Calculated properties

With HSE12s, we obtain for the (11-20) surface of Li2BaSrBi2 in P-3m1 (9.9 Å film) an EA of 2.51 eV.

Calculations on a two-dimensional structure of In₃Ga₅Se₄S₄ in Pm, #6 (1 ML) with r2SCAN+D3(BJ) (remark: doubtful) yield an EA of 3.94 eV.

With PBEsol, we obtain for the (110) face of chalcopyrite AgGaS₂ in I4̄2d, #122 (12.0 Å thin film) an EA of 4.36 eV.

With r2SCAN+D3(BJ), we obtain for the (100) face of BaLaNO in Pca2₁, #29 (7.4 Å thin film) an EA of 1.02 eV.

Calculations on the (110) face of Li₂Ta₃N₅ in C2/m, #12 (7.7 Å thin film) with PBEsol yield an EA of 3.17 eV.

With TM, we obtain for a two-dimensional structure of Hf₃Zr₂S₉Te in Cm, #8 (1 ML) (remark: doubtful) an EA of 5.03 eV.

With PBEsol, we obtain for the (101) surface of SnGe2 in I41/amd (8.2 Å film, hydrogen-capped) an EA of 4.16 eV.

Calculations on the (11-20) surface of Sr2AuN in R-3m (7.6 Å film) with r²SCAN yield an EA of 2.07 eV.

With vdW-DF2, we obtain for a sheet of WMoS2Se2 in P2/m (3 layers) (remark: doubtful) an EA of 4.55 eV.

Calculations on the (010) face of In₅N₂P₃ in Cm, #8 (5.8 Å thin film) with r2SCAN+D4 yield an EA of 4.34 eV.

With LDA+U, we obtain for the (010) face of PbCuF₄ in C2/m, #12 (8.6 Å thin film) an EA of 6.67 eV.

Calculations on a two-dimensional structure of Pt₂STe₃ in C2/m, #12 (1 ML) with rVV10 yield an EA of 4.48 eV.

Calculations on the (010) face of CaBiO₃ in P2₁/c, #14 (6.0 Å thin film) with HSE06 yield an EA of 3.98 eV.

Calculations on the (010) face of Pb₄SnSe₄Te in Cm, #8 (8.7 Å thin film) with LAK yield an EA of 3.37 eV.

Calculations on a sheet of CaS2C2O6F6 in R-3 (1 layer) with rVV10 (remark: doubtful: two programs disagree under rVV10) yield an EA of 1.76 eV.

With r²SCAN, we obtain for the (010) face of Cs₂BaI₄ in C2/m, #12 (12.7 Å thin film) an EA of 2.00 eV.